{"compound": "monoclinic hafnia", "system": "hydrogen-barium pair (H_i–Ba_Hf), charge 0, spin 1/2, about C1 symmetry, nucleus: Hf with 7 O at 1.98 to 2.35 Å, 2.28 Å from the atom with the most spin", "method": "r2SCAN on HSE06 geometries", "remark": "this charge is never the stable one", "net spin within the atom's Voronoi cell [electrons]": -0.011}